First-principles data

the third intermediate in the aqueous oxidation of the Ge-Si bond of Ge(OH)3-SiH3 (a cluster model of SiGe) by HO2⁻, 3 further explicit waters, etchant at 1 mol/L, multistep oxidation; at this point: with the bond broken and nothing in its place / B3LYP-D4/C-PCM / Ge-Si distance (bond to the leaving group): 4.840 Å
second intermediate in the aqueous oxidation of the Ge-Si bond of Ge(SiH3)3-SiH3 (a cluster model of SiGe) by HO2⁻, 3 further explicit waters, etchant at 1 mol/L, multistep oxidation; at this point: with the bond broken and nothing in its place / B3LYP-D4/C-PCM / Ge-Si distance (bond to the leaving group): 4.185 Å